Simulation summary

formula & space group & theory & volume [Å³/atom] \\
\hline
rhombohedral FeF$_4$ & R$\bar{3}$, rhombohedral & PBE & 14.5 \\